First-principles data

We ran GW (G0W0@PBE) on ordered Ge0.75Si0.25O2 (space group #148) and found that its computed direct gap Eg,dir is 3.147 eV.